Simulation summary

## bare GaN(10-10) surface, Si atom (in H7NSi3; bonded to 3 H and N) of reacted trisilylamine (split into H7NSi3 (on N) and 2 × H (on Ga)), adsorbed at a surface density of 1.01 × 10¹⁴ per cm²
r2SCAN ΔSCF on r2SCAN+rVV10 geometries results
remark: not checked against measurements; other products may be lower
core-level Si 2p3/2 binding-energy shift (relative to Si bonded to 3 H and N in gaseous SiH3(NSi2H6)): -0.60 eV
initial-state part of the Si 2p3/2 shift (relative to Si bonded to 3 H and N in gaseous SiH3(NSi2H6)): 0.54 eV
final-state (screening) part of the Si 2p3/2 shift (relative to Si bonded to 3 H and N in gaseous SiH3(NSi2H6)): -1.14 eV

## bare InP(110) surface, Si atom (in Cl2HSi; bonded to H and 2 Cl, and to P of the surface) of reacted SiHCl3 (split into Cl2HSi (on P) and Cl (on In)), adsorbed at a surface density of 0.68 × 10¹⁴ per cm²
HSE06 ΔSCF on r2SCAN+rVV10 geometries results
remark: not checked against measurements; other products may be lower
core-level Si 2p3/2 binding-energy shift (relative to Si bonded to H and 3 Cl in gaseous SiHCl3): -2.26 eV

## β-Si3N4(0001) surface with 6.0 NH2 and 6.0 NH groups per nm², Si atom (in H5N2Si; bonded to 2 H and N, and to N of the surface) of the adsorbed product of the step N-SiH2Cl* + N2H4 → N-SiH2(NHNH2)* + HCl (earlier: SiH2Cl2 binds at N-H and loses Cl as HCl), adsorbed at a surface density of 0.67 × 10¹⁴ per cm²
HSE06 ΔSCF on r2SCAN+rVV10 geometries results
remark: not checked against measurements; the product may have lower forms
core-level Si 2p3/2 binding-energy shift (relative to Si bonded to 2 H and 2 Cl in gaseous SiH2Cl2): -3.63 eV

## bare TiN(100) surface, Si atom (bonded to 3 O and C, and to N of the surface) of intact adsorbed Si(nPr)(OMe)3, adsorbed at a surface density of 0.56 × 10¹⁴ per cm²
r2SCAN ΔSCF on r2SCAN+rVV10 geometries results
remark: not checked against measurements; the hole is probably overscreened in this small cell
core-level Si 2p3/2 binding-energy shift (relative to Si bonded to 3 O and C in gaseous Si(nPr)(OMe)3, after adding the adsorbate-free surface's work function): -1.72 eV
final-state (screening) part of the Si 2p3/2 shift (relative to Si bonded to 3 O and C in gaseous Si(nPr)(OMe)3, after adding the adsorbate-free surface's work function): -2.39 eV

## hydroxylated m-ZrO2(-111) termination (per nm²: 2.3 terminal OH, 2.3 μ-OH, 2.3 H2O), Si atom (in SiH3; bonded to 3 H, and to O of the surface) of the adsorbed product of the step O-H* + SiH3(NiPr2) → O-SiH3* + HNiPr2, adsorbed at a surface density of 0.75 × 10¹⁴ per cm²
HSE06 ΔSCF on r2SCAN+rVV10 geometries results
remark: not checked against measurements; the product may have lower forms
core-level Si 2p3/2 binding-energy shift (relative to Si bonded to 3 H and N in gaseous SiH3(NiPr2)): -0.32 eV

## hydroxylated (0001) surface of wurtzite ZnO with 5.6 bridging OH groups per nm², Si atom (in Cl2HSi; bonded to H and 2 Cl, and to O of the surface) of reacted SiHCl3 (split into Cl2HSi (on O) and Cl (on Zn)), adsorbed at a surface density of 0.92 × 10¹⁴ per cm²
r2SCAN ΔSCF on r2SCAN+rVV10 geometries results
remark: not checked against measurements; the slab has an unscreened polarization field; other products may be lower
core-level Si 2p3/2 binding-energy shift (relative to Si bonded to H and 3 Cl in gaseous SiHCl3): -3.76 eV
initial-state part of the Si 2p3/2 shift (relative to Si bonded to H and 3 Cl in gaseous SiHCl3): -2.65 eV
final-state (screening) part of the Si 2p3/2 shift (relative to Si bonded to H and 3 Cl in gaseous SiHCl3): -1.11 eV

## bare (110)-oriented tungsten surface, Si atom (bonded to N and H, and to 3 W of the surface) of intact adsorbed SiH3(NiPr2), adsorbed at a surface density of 0.88 × 10¹⁴ per cm²
PBEsol ΔSCF on r2SCAN+rVV10 geometries results
remark: not checked against measurements; partly dissociated, with a bond stretched by over 18%; at best metastable, as a reacted form is lower
core-level Si 2p3/2 binding-energy shift (relative to Si bonded to 3 H and N in gaseous SiH3(NiPr2), after adding the adsorbate-free surface's work function): -1.09 eV

## fluorinated monoclinic HfO2(-111) surface (18.3 F/nm²), Si atom (bonded to 3 H and Si; 1.5 Å above the adsorbate-free surface's top heavy atom) of intact adsorbed Si2H6, adsorbed at a surface density of 0.76 × 10¹⁴ per cm²
HSE06 ΔSCF on r2SCAN+rVV10 geometries results
remark: not checked against measurements; the surface is metastable, as it has a lower form
core-level Si 2p3/2 binding-energy shift (relative to Si bonded to 3 H and Si in gaseous Si2H6): 0.10 eV

## bare AlN(10-10) surface, Si atom (in H7NSi3; bonded to 2 H and N, and to N of the surface; one of 2 alike) of reacted trisilylamine (split into H7NSi3 (on N) and 2 × H (on Al)), adsorbed at a surface density of 1.08 × 10¹⁴ per cm²
HSE06 ΔSCF on r2SCAN+rVV10 geometries results
remark: not checked against measurements; other products may be lower
core-level Si 2p3/2 binding-energy shift (relative to Si bonded to 3 H and N in gaseous SiH3(NSi2H6)): -0.54 eV

## pristine hexagonal La2O3(0001), Si atom (in C3H9Si; bonded to 3 C, and to O of the surface) of reacted SiMe3Cl (split into C3H9Si (on O) and Cl (on La)), adsorbed at a surface density of 0.83 × 10¹⁴ per cm²
r2SCAN ΔSCF on r2SCAN+rVV10 geometries results
remark: not checked against measurements; other products may be lower; a little less sure, as it converged slowly
core-level Si 2p3/2 binding-energy shift (relative to Si bonded to 3 C and Cl in gaseous SiMe3Cl): -1.42 eV
final-state (screening) part of the Si 2p3/2 shift (relative to Si bonded to 3 C and Cl in gaseous SiMe3Cl): -1.00 eV